Simulation summary

| Compound | System | Functional | Remark | Dipole potential step (upper vacuum relative to lower vacuum) [mV] |
|---|---|---|---|---|
| PtSSe (Se-Pt-S from the bottom) on PtSe₂ bilayer in AbC BcA stacking | sites lettered from the bottom, anions in capitals, strained to a common lattice | HSE06-D3(BJ) on r2SCAN+rVV10 geometries | not checked against measurements | -753.7 |
| antiparallel bilayer of GaSe-type InS on ZrSe2 midway between AbC AccA and AbC BaaB stacking | sites lettered from the bottom, anions in capitals, strained to a common lattice | optB86b-vdW | not checked against measurements | -22.2 |